BaSrCa4P2Bi2 (space group I4mm)
functional: PET-OMAD-S+D3(BJ) (machine-learned potential)
enthalpy of formation: -1.0 eV atom⁻¹

Fe2GaSi (space group P4/mmm)
functional: MACE-MPA-0 (machine-learned potential)
enthalpy of formation: -0.3 eV atom⁻¹

La2PdCuSb2O2 (space group P-4m2)
functional: MS-PBEl
remark: doubtful: it includes the strain energy of another functional's geometry
enthalpy of formation: -1.8 eV atom⁻¹

LaCr2AlO6 (space group R3)
functional: PBEsol
remark: not the ground state
enthalpy of formation: -2.6 eV atom⁻¹